Calculated properties

[RPBE//rev-vdW-DF2] reaction Ti(N(CH3)2)3(Cp)* → Ti(N(CH3)2)3* + (Cp)* on Si/Ti-terminated C54-TiSi2(131) (axes a < b < c) (remark: this method puts whole depositions too far uphill; an adsorbate's ring lies on the surface, and has nearly left its metal): ΔE of reaction with adsorbates at infinite separation = -2.58 eV